Q: What does r2SCAN ΔSCF on r2SCAN+rVV10 geometries give for a surface Al atom (bonded to 6 Ni and 3 Al, and to F of the adsorbate; 0.2 Å above the adsorbate-free surface's top heavy atom; one of 4 alike) beside intact adsorbed MoF6 on clean NiAl(110) surface (adsorbate coverage of 1.08 per nm²) (remark: its lab check passed, but had no case like this; partly dissociated, with a bond stretched by over 18%)?
A: The Al 2p3/2 core-level shift with respect to the substrate line is 0.42 eV, the initial-state Al 2p3/2 chemical shift referenced to the substrate signal is 0.42 eV and the final-state relaxation term in BE(Al 2p3/2) − BE(substrate Al 2p3/2) is 0.00 eV.

Q: What does rev-vdW-DF2 give for an isolated copper atom adsorbed on pristine monoclinic HfO₂(1̄11) (remark: the same calculation in r2SCAN+rVV10 missed its lab check on metal adatoms)?
A: The adsorption energy referenced to the isolated gas-phase atom (negative if bound) is -1.267 eV.

Q: What does binary-encounter-Bethe (BEB) theory on Hartree-Fock orbitals with an ωB97M-V threshold give for gaseous HfCp2Me (name: bis(cyclopentadienyl)(methyl)hafnium) (remark: not checked against measurements; Hartree-Fock's electronic state may differ from DFT's)?
A: The peak total electron-impact ionisation cross-section is 29.7 Å² and the energy of the electron-impact ionisation cross-section maximum is 70 eV.

Q: What does LAK on r2SCAN geometries give for C-doped InP (F-43m, 6.25% of P sites substituted, 1.2×10²¹ cm⁻³) (ordered doping with neutral centers, lattice parameters constrained to undoped r2SCAN+rVV10 values, excluding spin-orbit coupling) (remark: not checked against measurements)?
A: The number of free holes contributed by each dopant atom is 1.

Task: estimate the ωB97M-V/SMD//B3LYP-D4 result for the aq. reaction producing SiH₃(CH₃) + Si(OH)₃(ONH₂) from NH₂OH + Si(OH)₃(CH₂SiH₃) (in pure water, 1 M undissociated molecules, continuum solvation only) (remark: checked against only a few measurements).
Answer: Gibbs free energy of reaction at 25 °C -81.7 kJ mol⁻¹ and electronic energy of reaction -79.4 kJ mol⁻¹

Task: estimate the ωB97M-V//ωB97X-D3(BJ) result for the gas-phase dissociative electron attachment e⁻ + InCl2(NMe3) → InCl2⁻ + NMe3 (remark: not checked against measurements).
Answer: Eth (thermochemical, 0 K) -2.15 eV

Task: estimate the optB88-vdW//r2SCAN+rVV10 result for the reaction [C4H9S]* + Ru(EtCp)2 → EtCp* + [C4H9S]Ru(EtCp) (Ru(EtCp)2 = bis(ethylcyclopentadienyl)ruthenium) at a full inhibitor layer of butanethiol (bound by BuSH + OH* → C4H9S* + H2O; 3.1 per nm²) on amorphous Ta₂O₅ surface bearing 4.7 OH groups per nm² (1.27 nm² surface unit cell) (remark: not checked against measurements; from a constrained structure, not a true saddle; one patch of a glass that a learned potential made; the slab has a lower form).
Answer: transition-state level, with the zero of energy at the separated reactants 1.85 eV and energy barrier with respect to the adsorbed state 2.92 eV

Q: What does DFT-r2SCAN give for oxygen vacancy in TiN(001)/amorphous SiO₂/TiN(001) capacitor stack with 1.7 nm⁻² of additional oxygen (in the a-SiO₂ dielectric, 5.8 Å from the terminating plane of the electrode at interface 1, first shell of 2 Si, density per area 8.6×10¹³ cm⁻²) (remark: one site in one model; not checked against measurements)?
A: The defect formation energy at the electrode Fermi level, referenced to O₂ molecules is 5.73 eV, the scavenging energy of this site's O into the electrode onto an inner N site, the displaced N moving towards or into the interface (negative if favorable) is 3.85 eV, the E_scav(O), this site → pre-existing V_N in the electrode (negative = exothermic) is 1.04 eV and the O transfer energy from this site to the nearer interface (negative = favourable) is 1.78 eV.

Q: What does DFT-r2SCAN give for silicon-site rhenium in β-silicon nitride (overall spin moment 1 μB when the defect charge is -4, 2 μB when it is -5, metastable arrangement when it is -4) (remark: one charge is never the lowest (negative U); a lower electronic state was found; an unsure charge correction; such values missed their lab check)?
A: The emission bandwidth at 0 K for hole capture by a center of charge -5 is 0.47 eV.

Q: What does PBE0-D3(BJ)//ωB97X-D3(BJ) give for the reactant complex of the gas-phase protolysis Al(N(CH3)2)3 + CH3OH → Al(N(CH3)2)2(CH3O) + HN(CH3)2 (singlet state) (remark: not checked against measurements)?
A: The relative enthalpy ΔH at 298 K (isolated reactants taken as zero) is -66.3 kJ mol⁻¹.

Q: What does rev-vdW-DF2 give for the reaction MoO2Br2* → MoOBr2* + O* on Si-terminated hexagonal MoSi2(10-11)?
A: The d(Mo–O) at the transition state for the bond being cleaved is 3.14 angstrom, the magnitude of the imaginary vibrational wavenumber at the saddle point, slab kept rigid is 123 cm-1, the q_ads(TS), net Bader charge is -2.54 e and the ZPVE correction to the forward barrier height is -0.02 eV.

Task: estimate the DFT (LDA) result for t-phase HfO₂ (P42/nmc) with 6.25% Sm (cation-site basis) and 1.56% compensating O vacancies (O-site basis) (fully relaxed Hf₃₀Sm₂O₆₃ supercell, one special quasi-random structure) (remark: not checked against measurements; the tetragonal cell is distorted, and is tetragonal only on average; 4f levels left out).
Answer: computed energy gap (counting any defect levels) 4.3 eV

Task: estimate the LAK result for oxygen vacancy in TaN(001)/amorphous Al₂O₃/TaN(001) capacitor stack with 4.8 nm⁻² of additional oxygen (in the a-Al₂O₃ dielectric, 7.8 Å from the terminating plane of the electrode at interface 2, first shell of 3 Al, density per area 8.0×10¹³ cm⁻²) (remark: one site in one model).
Answer: defect charge state with EF aligned to the electrode Fermi level 0.00 e and change in the electrode's Bader electron count caused by the defect -0.01

Q: What does r2SCAN on PBEsol geometries give for Mo-site Sn impurity at the mixed dislocation (b = 1/2⟨111⟩, character angle 71°) in Mo (molybdenum) [Im3̄m] (1/2⟨111⟩(110) slip system, dislocation line along ⟨111⟩, one defect every 8.1 Å along the dislocation) (remark: this method missed its lab check in other metals)?
A: The defect–dislocation binding energy, positive for attraction is 0.89 eV.

Q: What does DFT-r2SCAN give for Al on Hf's site in a stack of monoclinic HfO2(010) between W(110) electrodes (3.0 Å from the electrode's outer plane at interface 1, at a site bonded to 5 O, 9.4×10¹³ per cm²) (remark: one site in one model)?
A: The change in the electrode's Bader electron count caused by the defect is -0.49, the closest-neighbor bond length of the Al atom, to O is 1.82 angstrom and the Bader partial charge of Al is 2.58 e.

Task: estimate the DFT-HSE06 result for Sc- and F-doped o-Hf₀.₅Zr₀.₅O₂ (Pca2₁), Sc on 6.25% of cation sites and F on 3.12% of anion sites (fully relaxed Hf₁₅Zr₁₅Sc₂O₆₂F₂ supercell, one special quasi-random structure).
Answer: direction-averaged clamped-strain static permittivity 22.1, ε11^S (static, a = long axis) 19.3, ε22^S (static) 23.4 and low-frequency dielectric constant along [001], the polar axis, at constant strain 23.5

Q: What does transition-state theory on r2SCAN+rVV10 give for one N2 molecule in borophosphosilicate glass with three B and two P to 14 Si (modelled as Si28B6P4O75) (at one cell's bottleneck, in a ring of 5 Si, 2 B and 7 O atoms, centred 1.97 Å from the nearest atom of the undisturbed glass, closest contact N to B 2.59 Å) (remark: not checked against measurements; the glass is a bond-switching model; uncertain by an order of magnitude or more; a real film may be far more permeable)?
A: The base-10 logarithm of the gas permeability of that cell in mol/(m·s·Pa) at 25 °C in the dilute limit is -32.5, the base-10 logarithm of the gas permeability of that cell in mol/(m·s·Pa) at 200 °C in the dilute limit is -25.9, the base-10 logarithm of the gas permeability of that cell in mol/(m·s·Pa) at 400 °C in the dilute limit is -22.6 and the base-10 logarithm of the gas permeability of that cell in mol/(m·s·Pa) at 900 °C in the dilute limit is -19.0.

Q: What does HSE06 at r2SCAN's lattice give for a pair made of an interstitial oxygen atom and an indium substitutional in diamond cubic silicon (charge +1, Cs symmetry, local vibrational mode: the highest of 2, an asymmetric Si-O-Si stretch) (remark: the structure may be metastable in r2SCAN)?
A: The harmonic wavenumber for a supercell of 64 lattice sites with single-k-point sampling is 964 cm-1.

Task: estimate the PBE0-D3(BJ)//ωB97X-D3(BJ) result for the gas-phase dissociative ionization e⁻ + AlMe(OSiH3) → Al(OSiH3)⁺ + CH3 + 2 e⁻ (remark: not checked against measurements).
Answer: Eth (thermochemical, 0 K) 10.30 eV

Task: estimate the ωB97M-V//ωB97X-D3(BJ) result for the gas-phase dissociation Hf(NH2)(NMe2)3⁺ → Hf(NMe2)3⁺ + NH2 (remark: not checked against measurements).
Answer: dissociation energy D_0 2.91 eV

Q: What does DFT-PBEsol give for Ti substituting for Al at the Σ3 (112)[11̄0] symmetric tilt grain boundary in RhAl with the CsCl structure (areal solute density 1/0.87 nm⁻²) (remark: not checked against measurements)?
A: The ΔW_sep per solute atom (Rice-Wang), solute at the most stable site of either fracture surface, negative for embrittlement is -0.20 eV.

Q: What does DFT-r2SCAN give for wurtzite AlN with 16.7% Ca and 16.7% Ge on the cation sublattice (fully relaxed Al₃₂Ca₈Ge₈N₄₈ supercell, one special quasi-random structure)?
A: The κ⊥ (static, perpendicular to c, fixed strain) is 9.23 and the static dielectric constant parallel to c at constant strain, ε∥^S is 10.57.

Task: estimate the a collision-limit estimate on CCSD(T)//PBE0-D3(BJ) result for the gas-phase reaction InHI2 → InHI + I (remark: not checked against measurements).
Answer: log10 of the upper limit to the high-pressure-limit rate constant (s⁻¹) at 200 °C -13.4, log10 of the upper limit to the high-pressure-limit rate constant (s⁻¹) at 300 °C -8.2 and log10 of the upper limit to the high-pressure-limit rate constant (s⁻¹) at 400 °C -4.5

Task: estimate the ωB97X-D3(BJ) result for the gas-phase ligand exchange Ir(acac)(cod) + Si2H6 → IrH(cod) + CH3C(O)CHC(CH3)OSiH2SiH3 (acac: acetylacetonate, cod: 1,5-cyclooctadiene).
Answer: Ir-H distance (new bond, first product) 1.64 angstrom, Ir-H Mayer BO (bond formed, product 1) 0.91, charge on Ir in the first product from Hirshfeld population analysis 0.16 e, r(Si–O) for the bond formed in the second product 1.70 angstrom, MBO(Si–O) for the new bond in the second product 1.09 and Hirshfeld partial charge on Si at the reaction center of the second product 0.28 e